According to DFT-PBE, Hf2TiSiO8 [I-4m2] has a computed lowest direct bandgap of 3.759 eV.